When a (010) slab of Li2 O2 Pd1 (space group Immm) (3.8 Å film) is calculated with DFT (PBEsol), the VBM depth below vacuum is 3.86 eV.
Experimentally, Bi2O2Se (I4/mmm) has an ionisation energy of 5.1 eV (n-type, valence band level). When the (100) surface of Bi2O2Se (space group I4/mmm) (7.7 Å film) is calculated with DFT (PBEsol), the VBM depth below vacuum is 4.90 eV.
Measurements on AlN (P63mc) find an ionisation energy of 9.5 eV (air-exposed epitaxial film, unchanged after sputter and anneal, synchrotron ARUPS). When the (110) surface of AlN (space group F-43m) (4.6 Å film) is calculated with WC, the VBM depth below vacuum is 5.21 eV.
We ran r2SCAN meta-GGA on a (112̄0) slab of As2 Mg1 Sn1 (space group R3m) (6.4 Å film) and found that its VBM depth below vacuum is 5.21 eV.